{"formula": "uncharged aqueous species [CoCl(OH)(H₂O)₃]", "case": "trigonal bipyramidal, quartet", "xc": "ωB97M-V/SMD//B3LYP-D4 with no outer waters", "WBI(Co–Cl)": 0.31, "Co-OH bond order (Wiberg)": 0.38, "minimum Co–water Wiberg bond order": 0.11, "largest Co–water Wiberg bond order": 0.17}